Simulation summary

rev-vdW-DF2//r2SCAN+rVV10 gives the reaction Zn* + 2 F* + Al(CH3)3(g) → Zn vacancy + ZnF(CH3)(g) + AlF(CH3)2(g) at a top Zn atom (originally bonded to 5 F) on ZnF2(110) (1.65 nm² cell) (remark: r2SCAN+rVV10 missed its lab check on which materials etch) an overall reaction energy per atom removed of 1.54 eV.
rev-vdW-DF2//r2SCAN+rVV10 predicts that the reaction Hf* + 4 F* + SiBr4(g) → Hf vacancy + HfF3Br(g) + SiFBr3(g) at a top Hf atom (originally bonded to 6 F) on HfF4(100) (1.52 nm² cell) (remark: r2SCAN+rVV10 missed its lab check on which materials etch) has an overall reaction energy per atom removed of 2.43 eV.
rev-vdW-DF2//r2SCAN+rVV10 gives the reaction Mg* + 2 Cl* + HCOOH(g) → Mg vacancy + MgCl(HCOO)(g) + HCl(g) at a top Mg atom (originally bonded to 5 Cl) on MgCl₂(101̄4) facet (1.56 nm² cell) (remark: r2SCAN+rVV10 missed its lab check on which materials etch) an overall reaction energy per atom removed of 2.84 eV.
HSE06-D3(BJ)//r2SCAN+rVV10 predicts that the reaction Al* + 3 F* + 2 HBr(g) → Al vacancy + AlFBr2(g) + 2 HF(g) at a top Al atom (originally bonded to 3 F and 3 O) on fluorinated α-Al₂O₃ (0001) surface with an F coverage of 10.2 nm⁻² (in a rebuilt form of the surface, 1.37 nm² cell) (remark: r2SCAN+rVV10 missed its lab check on which materials etch; the starting site has a lower form; the surface has many rebuilt forms, and lower ones may exist) has an overall reaction energy per atom removed of 4.81 eV.
HSE06-D3(BJ)//r2SCAN+rVV10 gives the reaction Hf* + 4 F* + 2 Hacac(g) → HfF2(acac)2(g) + 2 HF(g) at the added Hf atom (originally bonded to 6 F) on HfF4(100) with one added HfF4 unit (1.52 nm² cell) (remark: r2SCAN+rVV10 missed its lab check on which materials etch) an overall reaction energy per atom removed of 1.14 eV.
rev-vdW-DF2//r2SCAN+rVV10 predicts that the etch reaction ScF3(s) + CO(g) → ScF3(CO)(g) of bulk ScF3 in Pm-3m (remark: only r2SCAN+rVV10 has a lab check's verdict) has an overall reaction energy per atom removed of 2.68 eV.
rev-vdW-DF2//r2SCAN+rVV10 predicts that the reaction La* + 3 F* + HBr(g) → La vacancy + LaF2Br(g) + HF(g) at a top La atom (originally bonded to 9 F) on LaF₃(0001) facet (1.33 nm² cell) (remark: r2SCAN+rVV10 missed its lab check on which materials etch) has an overall reaction energy per atom removed of 5.33 eV.
HSE06-D3(BJ)//r2SCAN+rVV10 predicts that the etch reaction 1/2 In2O3(s) + 3 CF3COOH(g) → In(CF3COO)3(g) + 1.5 H2O(g) of solid In₂O₃ in Ia-3 (remark: only r2SCAN+rVV10 has a lab check's verdict) has an overall reaction energy per atom removed of 0.54 eV.
RPBE//r2SCAN+rVV10 predicts that the reaction Hf* + 4 Cl* + THF(g) → Hf vacancy + HfCl4(THF)(g) at a top Hf atom (originally bonded to 4 O and 3 Cl) on chlorinated monoclinic HfO2(-111), with 9.2 Cl per nm² (1.31 nm² cell) (remark: not checked against measurements; includes the strain of a crowded layer; may include a rearrangement of the surface) has an overall reaction energy per atom removed of -2.75 eV.
r2SCAN+rVV10 predicts that the etch reaction ZnO(s) + 2 HCl(g) + 2 CH3CN(g) → ZnCl2(CH3CN)2(g) + H2O(g) of solid ZnO in P63mc has an overall reaction energy per atom removed of -1.12 eV.
HSE06-D3(BJ)//r2SCAN+rVV10 predicts that the etch reaction YF3(s) + 3 CH3OH(g) → Y(OCH3)3(g) + 3 HF(g) of solid YF₃ in Pnma (remark: only r2SCAN+rVV10 has a lab check's verdict) has an overall reaction energy per atom removed of 6.16 eV.
r2SCAN+rVV10 gives the reaction Al* + 3 F* + 3 C2H6(g) → Al vacancy + Al(C2H5)3(g) + 3 HF(g) at a top Al atom (originally bonded to 5 F) on AlF₃ in the amorphous phase (1.39 nm² cell) (remark: this method missed its lab check on which materials etch; one site of one small amorphous model) an overall reaction energy per atom removed of 10.66 eV.
r2SCAN+rVV10 predicts that the reaction Y* + 3 F* + 3 Sn(acac)2(g) → Y vacancy + Y(acac)3(g) + 3 SnF(acac)(g) at a top Y atom (originally bonded to 3 O and 3 F) on fluorinated (111) facet of bixbyite Y₂O₃ carrying 3.1 F per square nanometre (1.94 nm² cell) (remark: this method missed its lab check on which materials etch) has an overall reaction energy per atom removed of 6.68 eV.
RPBE//r2SCAN+rVV10 gives the reaction Zn* + 2 Cl* + en(g) → Zn vacancy + ZnCl2(en)(g) (en = ethylenediamine) at a top Zn atom (originally bonded to 4 Cl) on (100) face of ZnCl₂ in the δ phase (1.82 nm² cell) (remark: not checked against measurements) an overall reaction energy per atom removed of 0.08 eV.
r2SCAN+rVV10 predicts that the reaction Zr* + 4 F* + TMEDA(g) → Zr vacancy + ZrF4(TMEDA)(g) (TMEDA = tetramethylethylenediamine) at a top Zr atom (originally bonded to 6 F) on β-ZrF4(100) (1.54 nm² cell) (remark: not checked against measurements) has an overall reaction energy per atom removed of 1.41 eV.
RPBE//r2SCAN+rVV10 gives the reaction Ga* + 3 F* + 3 Sn(acac)2(g) → Ga(acac)3(g) + 3 SnF(acac)(g) at the added Ga atom (originally bonded to 6 F) on GaF₃(011̄2) with a single extra GaF₃ formula unit (2.01 nm² cell) (remark: r2SCAN+rVV10 missed its lab check on which materials etch) an overall reaction energy per atom removed of -0.92 eV.